DFT results

titanium vanadium carbide Ti2VC2 (R-3m, #166) by r²SCAN+D3(BJ) => E_form -0.78 eV/atom
ZrSi3CGe3 (Pmm2, #25) by mBEEF => E_form 0.06 eV/atom
Na2PbGeSe4 (Cm, #8), +2.25% biaxial strain in the (010) plane, other dimensions held by SevenNet-l3i5 (machine-learned potential) => strain energy E_s 3.269 meV atom⁻¹, average of the two in-plane principal stresses (tension taken as positive) 0.837 GPa
3R-MoSe2, -0.8% uniaxial strain along [0001] by PET-MAD-S 1.6+D3(BJ) (machine-learned potential) => average volume per atom 20.4 A^3/atom
wolframite-type ScTaO4 (P2/c, #13), -0.75% biaxial strain in the (010) plane by HSE12s => calculated direct gap E_g,dir 6.227 eV, strain energy E_s 1.468 meV atom⁻¹, average of the two in-plane principal stresses (tension taken as positive) -2.732 GPa
MgS (P42/mnm), -2% biaxial strain in the (110) plane by hybrid DFT (HSE06) => calculated direct gap E_g,dir 4.562 eV
In4NP3 (R3m, #160) by DFT (PBEsol) (remark: without LO-TO splitting) => highest phonon wavenumber at q = 0 (without LO–TO splitting) 492 cm^-1
rubidium thallium tin chloride RbTlSn2Cl6 (R3, #146) by hybrid DFT (HSE06) => calculated direct gap E_g,dir 3.954 eV, directionally averaged hole effective mass (harmonic mean) 0.807 mₑ, Hill shear modulus 2.19 GPa, E_VRH 5.64 GPa, elastic stiffness c11 10.76 GPa, elastic stiffness c12 6.19 GPa